Simulation summary

H₂P₂ZrO₆ (P-3m1); HSE06+D3; calculated min. direct gap 6.170 eV
α-Ga2O3 (R-3c); r²SCAN; calculated min. direct gap 3.807 eV; vs observed: smallest direct gap = 5.3 eV (α (corundum))
ordered Zr₀.₇₅Ti₀.₂₅O₂ (P-43m), (001) in-plane biaxial strain of -0.8%; TASK; calculated min. direct gap 4.387 eV
CsBeBrCl2 (Cc), +2.4% uniaxial strain along [100], other dimensions held; GGA-PBEsol; calculated min. direct gap 5.108 eV